{"formula": "Li2SiSeS2", "sg": "Cc, No. 9", "xc": "HSE06", "calculated bandgap [eV]": 4.26}
{"formula": "BaCaAuAg", "sg": "Amm2", "xc": "PET-OMAD-S (machine-learned potential)", "compression modulus [GPa]": 34}
{"formula": "tantalum tungsten germanide (TaWGe)", "sg": "P4/nmm, No. 129", "xc": "WC", "calculated bandgap [eV]": 0.00}
{"formula": "GaAlB3N5", "sg": "R3m", "case": "at 5 GPa", "xc": "PET-OMAD-S (machine-learned potential)", "mean atomic volume [A^3/atom]": 7.7}
{"formula": "strontium copper sulfide (SrCu2S2)", "sg": "I4/mmm, No. 139", "xc": "r2SCAN", "remark": "without LO-TO splitting", "maximum zone-center phonon frequency (no LO-TO splitting) [cm-1]": 305}
{"formula": "Fe-Ni-Al compound Fe2Ni2Al", "sg": "R-3m, No. 166", "xc": "PBEsol", "net magnetization [μ_B/atom]": 1.11}
{"formula": "rubidium nickel bismuth fluoride (RbNiBiF6)", "sg": "P3, No. 143", "xc": "PBEsol0", "calculated bandgap [eV]": 6.40}
{"formula": "CsRb3TeHI", "sg": "Imm2, No. 44", "case": "+3% shear, axes [100] and [010]", "xc": "r2SCAN", "lowest q = 0 optical phonon frequency ν_opt (minus sign if imaginary) [cm-1]": 29.58, "average high-frequency dielectric constant": 3.188, "isotropically averaged refractive index n(λ → ∞)": 1.786}
{"formula": "YAP (YAlO3)", "case": "under an applied pressure of 9 GPa", "xc": "DD-r²SCANH", "calculated lowest direct band-gap energy E_dir [eV]": 8.712}
{"formula": "Ta-Nb-Co-Al compound TaNbCo4Al6", "sg": "I4/mmm, No. 139", "xc": "r2SCAN", "lattice parameter a [Å]": 4.007, "cell length c [Å]": 19.42, "density [g/cm3]": 7.151, "average distance from each atom to its closest neighbor [Å]": 2.510, "minimum distance from Co to its nearest neighbors [Å]": 2.442, "longest Co bond length in the first coordination shell [Å]": 2.458}
{"formula": "Cu-Mg-Al compound Cu6MgAl", "sg": "Fm-3m, No. 225", "case": "using the Pt6MgAl cell parameters", "xc": "HISS+SOC", "N(E) within ~0.2 eV of EF [states/eV per atom]": 0.244}
{"formula": "Bi2SiO5", "sg": "Cmc21", "xc": "MACE-MPA-0+D3(BJ) (machine-learned potential)", "formation enthalpy [eV/atom]": -2.10}